According to HSE06 on r2SCAN geometries, an O atom (bonded to 1 In and 3 Zn; 3.24 Å from the defect) at an O vacancy (charge 0; the missing O was bonded to 1 In and 3 Zn; nearest metals In at 1.7 Å, Zn at 1.7 Å, Zn at 1.7 Å, Zn at 2.6 Å and Zn at 3.3 Å) in amorphous In-Zn oxide (In:Zn = 1:1) (remark: such values missed their lab check; a learned potential made the glass) has a quadrupole coupling C_Q of ¹⁷O of 1.75 MHz.
According to HSE06, substitutional Cl on the O site in amorphous In-Zn-O (In:Zn = 2:1) (at an O site originally bonded to In at 2.07 Å, In at 2.15 Å, In at 2.23 Å, In at 2.52 Å, Fermi level at the conduction band minimum, against ½Cl2 and ½O2) (remark: a learned potential made the glass; not checked against measurements; one site in one model; includes a lasting rearrangement of the glass) has a formation energy (charge +1) of 0.95 eV.
At the PBEsol on r2SCAN geometries level, an additional copper atom in the amorphous Ti37Al27C36 matrix (relaxed from the largest voids, mean over sites) (remark: not checked against measurements; a learned potential made the glass) shows a solution energy (against bulk Cu) of -0.26 eV.
At the RPBE + a Boltzmann size-effect model level, CaCu4In (space group F-43m) (averaged over orientations, single crystal with fully diffuse surfaces) (remark: not checked against measurements; its bulk resistivity comes from a calculation that missed its lab check) shows a thin-film resistivity at 295 K (5 nm thick) of 27.4 μΩ cm, a thin-film resistivity at 295 K (10 nm thick) of 21.3 μΩ cm, a thin-film resistivity at 295 K (20 nm thick) of 18.1 μΩ cm and a thin-film resistivity at 295 K (50 nm thick) of 16.3 μΩ cm.
At the r2SCAN+rVV10 level, one Ti atom on free-standing pristine monolayer 1H-MoS2, at 4% biaxial tension (remark: this method missed its lab check; may not be converged) shows a binding energy (at its deepest site, against the free atom, positive if bound) of 2.95 eV, an energy relative to the free atom (at the transition state for passing through) of -2.06 eV, an energy relative to bulk Ti (at its deepest site) of 1.93 eV and an energy relative to bulk Ti (at the transition state for passing through) of 2.82 eV.
According to DD-PBE0, O2 as a molecular interstitial in an amorphous oxide with cation composition In:Ga = 2:1 (at a site beside a void where it rests at charge 0 as a triplet O2 molecule, with O bonded to In at 2.62 Å, and O bonded to no metal) (remark: a learned potential made the glass; not checked against measurements, and a related check on crystals missed; one site in one model) has an effective correlation energy U of 0.34 eV.
According to RPBE//r2SCAN+rVV10, the etch step (*Si)3SiBr + Br2(g) → (*Si)2SiBr2 + *SiBr (Br2 breaking the Si-Si back bond) on Si(111) capped by a monolayer of Br, one on each topmost Si (1.15 nm² cell) (remark: not checked against measurements) has an adsorption energy before reaction (negative if bound) of 0.07 eV.
At the r2SCAN + one-dimensional multiphonon theory with HSE06 coupling level, a Sr dopant on a Ga site in GaN (net spin 1 μB at charge 0 and 0 μB at charge -1) (remark: from an extrapolated curve; near or past the s-wave limit, so it only shows fast capture; such values missed their lab check badly, and real capture can be far faster) shows a direct multiphonon capture cross-section at 300 K (hole capture at charge -1) of 9.7e-14 cm².
According to scalar-relativistic PBE0, an isolated Ca⁰–Br⁰ atom pair (lowest electronic state found, head-on collision, by centre-of-mass energy) (remark: not checked against measurements) has a distance of closest approach (at 1 eV) of 1.891 Å, a distance of closest approach (at 3 eV) of 1.811 Å, a distance of closest approach (at 10 eV) of 1.631 Å, a distance of closest approach (at 30 eV) of 1.379 Å, a distance of closest approach (at 100 eV) of 1.060 Å and a distance of closest approach (at 300 eV) of 0.793 Å.
According to PBEsol, In/Sb co-substituted anatase TiO2 with 1 In and 1 Sb on the Ti sublattice per 8 f.u. (lowest arrangement found, stress-free, space group P1, the ideal anatase cell's axes a ≤ b, single domain at 0 K and fixed strain) (remark: the same calculation in r2SCAN+rVV10 missed its lab check; the cell is polar, so this may be a frozen ferroelectric's response) has a permittivity between fields of ±1 MV/cm (along b) of 67.2, a polarization induced by 1 MV/cm (along b, in the stiffer sense) of 4.92 μC/cm², an energy density stored at 1 MV/cm (along b, in the stiffer sense) of 2.18 J/cm³, a polarization induced by 1 MV/cm (along b, in the softer sense) of 6.79 μC/cm² and an energy density stored at 1 MV/cm (along b, in the softer sense) of 2.90 J/cm³.
According to r2SCAN+rVV10, HfO2:Sr (Pca2₁, 3.12% cation-site substitution, 1.56% of O sites vacant for charge balance) (stress-free, one quasi-random Hf31SrO63 cell, uniform polarization reversal with the polar and spacer layers swapping roles) (remark: not checked against measurements) has an energy of the reversed state relative to the start, with the dopants left in place of 21.8 meV per formula unit and a spontaneous polarization (half the charge switched along c) of 49.6 μC/cm².
At the r2SCAN+rVV10 level, one N2 molecule on free-standing monolayer 1H-MoS2 with one Mo vacancy (at the transition state for passing through) (remark: the gas bonds to the opening on its way, and may stay there) shows a distance of its centre of mass from the sheet's mid-plane of 0.02 Å, a lateral distance of its centre of mass from the defect's centre of 0.59 Å, an acute angle between the molecule's axis and the sheet's normal of 90 degrees, a Bader charge of the molecule of -0.35 e, a shortest distance from the molecule's N to the sheet's Mo of 2.11 Å and a N-N bond length in the molecule of 1.117 Å.
At the r2SCAN+rVV10//rev-vdW-DF2 level, W(CH3)2(CH)* dissociation into W(CH3)2* and CH* on W(110) (remark: the same calculation in rev-vdW-DF2 missed its lab check; the saddle has no imaginary mode on a rigid slab; the barrier may be too low, as DFT didn't follow the whole path) shows an activation barrier from the adsorbed reactant of 0.42 eV.
According to r2SCAN+rVV10, SF6 on fluorinated m-HfO2(-111), surface F density 18.3 × 10¹⁴ cm⁻² (coverage 0.76 per nm², intact) (remark: the surface is metastable, as it has a lower form) has a shortest nonbonded distance from adsorbate F to surface Hf of 3.07 Å and a largest change in S-F bond length on adsorption of 0.024 Å.
According to PBEsol on r2SCAN geometries, Ni in an interstitial position in TiC (space group Fm-3m) (remark: not checked against measurements) has a solution energy (against bulk Ni) of 5.06 eV.
At the r²SCAN level, an In atom (with a share of the trapped electrons; neighbours O at 2.07, 2.13, 2.20 and 2.22 Å; nearest metal Ga at 2.99 Å; 1.97 Å from the defect) at an O vacancy (charge 0; the missing O was bonded to 3 In; nearest metals In at 1.8 Å, In at 2.0 Å, In at 2.0 Å, Ga at 3.2 Å and In at 3.6 Å) in non-crystalline In-Ga oxide of metal composition In:Ga = 1:1 (remark: a learned potential made the glass) shows a gain of s electrons in the atom's sphere (relative to the same atom without the defect) of 0.05.
According to r2SCAN ΔSCF, a B vacancy in c-BN (charge -3, atom: B with 4 N at 1.46 to 1.62 Å, 2.5 Å from the defect) (remark: such values missed their lab check, which had only other elements) has a core-level B 1s binding-energy shift (relative to the perfect crystal) of -2.30 eV, an initial-state part of the B 1s shift (relative to the perfect crystal) of -2.32 eV and a final-state (screening) part of the B 1s shift (relative to the perfect crystal) of 0.02 eV.
At the ωB97X-D3(BJ) level, the gas-phase abstraction Ru(EtCp)2 + CH3 → Ru(cyclo[C(CHCH3)CHCHCHCH])(EtCp) + CH4 shows a Hirshfeld charge on the Ru in the first product of 0.30 e, a C-H distance (new bond in the second product) of 1.10 Å, a C-H Mayer bond order (new bond in the second product) of 1.00 and a Hirshfeld charge on the C in the second product of -0.17 e.
At the r2SCAN+rVV10 level, a ferroelectric Pca2_1 Hf0.5Zr0.5O2(001) film sandwiched between Pt(110) electrodes under short-circuit conditions (8 cation planes thick, ordered alloy, fcc Pt strained to fit the film, abrupt single-domain model, polarization counted from cubic fluorite, polarized from bottom to top, with one O vacancy in the outermost layer at the bottom interface, one per 79 Å², neutral cell, planes counted from the interface that the polarization points away from) (remark: not checked against measurements; the electrode is strained by up to 5.7%; an electrode reconstructed) shows a defect-induced band shift relative to the Fermi level in cation plane 7 of 0.00 eV and a defect-induced band shift relative to the Fermi level in cation plane 8 of 0.00 eV.
According to LAK + Boltzmann transport with a constant mean free path, C40 NbSi2 (space group P6222) (r2SCAN structure) (remark: the same calculation in r2SCAN missed its lab check; the mean Hall coefficient's sign depends on the scattering that is assumed) has an ordinary weak-field Hall coefficient at 295 K (negative if electron-like) (field along a) of 1.07 ×10⁻¹⁰ m³/C, an ordinary weak-field Hall coefficient at 295 K (negative if electron-like) (field along c) of 5.01 ×10⁻¹⁰ m³/C and an ordinary weak-field Hall coefficient at 295 K (negative if electron-like) (averaged over directions) of 2.38 ×10⁻¹⁰ m³/C.
According to r2SCAN on HSE06 geometries, Fe on Zr's site in monoclinic ZrO2 (space group P21/c) (charge +1, spin 5/2, about C1 symmetry) has a net spin on all the Fe atoms of 3.47 electrons, a net spin on all the O atoms of 1.53 electrons and a net spin on all the Zr atoms of 0.00 electrons.
At the r²SCAN level, a Ga atom (bonded to 4 O; 3.17 Å from the defect) at an O vacancy (charge +2; the missing O was bonded to 1 Ga and 2 Zn; nearest metals Ga at 1.8 Å, Zn at 2.1 Å, Zn at 2.2 Å, Ga at 3.2 Å and Zn at 3.5 Å) in non-crystalline Ga-Zn oxide of metal composition Ga:Zn = 1:1 (remark: not checked against measurements; a learned potential made the glass; without the cell's charged background, about 0.2 eV higher per unit of positive charge; with the core hole its sign may differ) shows an initial-state Ga 1s binding-energy shift (relative to its element's mean in the defect-free film) of 0.51 eV and an initial-state Ga 1s binding-energy shift (relative to the same atom without the defect) of 0.37 eV.
According to harmonic transition-state theory on RPBE//rev-vdW-DF2, the reaction CH2NH2* → CHNH2* + H* on Cu(111) has a log10 of the forward rate constant in s⁻¹ (200 °C) of 4.9, a log10 of the forward rate constant in s⁻¹ (300 °C) of 6.4, a log10 of the forward rate constant in s⁻¹ (400 °C) of 7.5 and a log10 of the backward rate constant in s⁻¹ (300 °C, per site at unit coverages) of 9.0.
At the rev-vdW-DF2//r2SCAN+rVV10 level, the etch step (*O)2SiF2 + CF4(g) → (*O)SiF3 + *OCF3 (CF4 breaking the Si-O back bond; once the site has reacted with 1 HF) on α-cristobalite SiO2(101) with 4.9 single silanols per nm² (1.63 nm² cell) (remark: r2SCAN+rVV10 missed its lab check on barriers) shows an activation barrier (from the adsorbed state) of 3.06 eV, a transition-state energy (relative to the separated reactants) of 2.87 eV, a reverse barrier of 2.54 eV and an overall barrier (largest rise from any state to a later one) of 3.06 eV.